Computed values

| crystal | symmetry | method | ΔH_f [eV/atom] |
|---|---|---|---|
| MgZn2O3 | I4/mmm | SevenNet-l3i5 (machine-learned potential) | -1.77 |